DFT results

At the rev-vdW-DF2 level, AsClSe [R3m] shows a lowest zone-center optical phonon frequency (negative if imaginary) of 109.8 cm-1, an average lattice thermal conductivity at 300 K of 3.704 W/m·K, a phonon thermal conductivity perpendicular to the c-axis at 300 K of 4.980 W/m·K, a phonon thermal conductivity along the c-axis at 300 K of 1.152 W/m·K and an average lattice thermal conductivity of the isotopically pure crystal at 300 K of 3.738 W/m·K. At the PET-OMat-S (machine-learned potential) level, B3 beryllium sulphide ((111) in-plane biaxial strain of -1%) shows an average lattice thermal conductivity at 300 K of 183.5 W/m·K, a phonon thermal conductivity perpendicular to the c-axis at 300 K of 182.1 W/m·K, a phonon thermal conductivity along the c-axis at 300 K of 186.4 W/m·K and an average lattice thermal conductivity of the isotopically pure crystal at 300 K of 200.1 W/m·K. At the r2SCAN+rVV10 level, BiGaSeTe2 [R-3m] shows a V/N of 29 Å^3/atom. According to PBEsol+DMFT, N3TaV2 [P63mc] has a maximum dynamically screened moment of a d shell in the paramagnetic state of 0.286 μ_B, a largest instantaneous d-electron local moment of 1.762 μ_B and a quasiparticle mass enhancement of 1.337. According to RPA@r2SCAN, BGaLi2O4 [I-4] has a ΔEf of -2.4 eV per atom. According to HSE12s, BaSc2Zn2 [Cmmm] (remark: without LO-TO splitting) has a highest optical phonon frequency at Γ of 219 cm-1. At the SevenNet-l3i5 (machine-learned potential) level, Ca3Sn2Zn [P4/mmm] shows a polycrystalline shear modulus in the Voigt-Reuss-Hill approximation of 9.08 GPa, a Hill-averaged Young's modulus of 25.19 GPa, a C11 of 43.91 GPa, a C12 of 32.28 GPa, a C13 of 35.28 GPa and a C33 of 42.32 GPa. At the DFT (PBEsol) level, Ti3Nb3Si4 [Amm2] shows a calculated E_gap of 0.0 eV.